Hg2ZnS2Se in P3m1, No. 156, uniaxial strain ∥ [1-100]: -3% / r²SCAN+rVV10 / energy relative to the unstrained cell 2.885 meV/atom / uniaxial stress, positive in tension -1.248 GPa
Ga2AlPAs2 in I-4m2, No. 119, under biaxial strain of -1.2% in the (100) plane / HSE06@PBE / calculated band gap 1.91 eV